Within PET-OMAD-S (machine-learned potential), chalcopyrite copper gallium ditelluride ((001) in-plane biaxial strain of +0.8%) (remark: without LO-TO splitting) is found to have a highest zone-center phonon frequency of 200 cm-1.
Within PBEsol, In3GaAl2Sb6 in P-4m2 (remark: without LO-TO splitting) is found to have a highest zone-center phonon frequency of 314 cm-1.
Within PET-MAD-S 1.6 (machine-learned potential), a two-dimensional structure of zinc dichloride (under an in-plane biaxial strain of +1%) (remark: without LO-TO splitting) is found to have a highest zone-center phonon frequency of 261 cm-1.
Within SevenNet-0 (machine-learned potential), rhombohedral zinc silicon nitride in No. 160 (remark: without LO-TO splitting) is found to have a highest zone-center phonon frequency of 946 cm-1.
Within EAM (force field), orthorhombic TiMo in No. 65 (-0.5% uniaxial strain parallel to [010]) (remark: doubtful: it relaxed to a cell whose proportions differ from the given one's by over 8%; without LO-TO splitting) is found to have a highest zone-center phonon frequency of 294 cm-1.
GaB2N2P in P3m1 was studied in MACE-MPA-0 (machine-learned potential) (remark: without LO-TO splitting), where its highest zone-center phonon frequency equals 962 cm-1.
Within rigid-ion Morse (force field), monoclinic SnZrSiO6 in No. 3 (remark: without LO-TO splitting) is found to have a highest zone-center phonon frequency of 1040 cm-1.
trigonal SiSSe in No. 156 (sheared by +1.5% between the [1-100] and [0001] axes) was studied in PBE+D3(BJ) (remark: without LO-TO splitting), where its highest zone-center phonon frequency equals 516 cm-1.
Within PET-OMat-S (machine-learned potential), monoclinic TaNb2P3 in No. 10 (remark: without LO-TO splitting) is found to have a highest zone-center phonon frequency of 419 cm-1.
LaScAl2O6 in I-42m was studied in SevenNet-0 (machine-learned potential) (remark: without LO-TO splitting), where its highest zone-center phonon frequency equals 747 cm-1.
Within SevenNet-l3i5+D3(BJ) (machine-learned potential), rhombohedral ordered AlP0.5As0.5 in No. 160 (+1.5% uniaxial strain parallel to [11-20]) (remark: without LO-TO splitting) is found to have a highest zone-center phonon frequency of 419 cm-1.
monoclinic NbMo3O8 in No. 12 was studied in PBEsol (remark: without LO-TO splitting), where its highest zone-center phonon frequency equals 723 cm-1.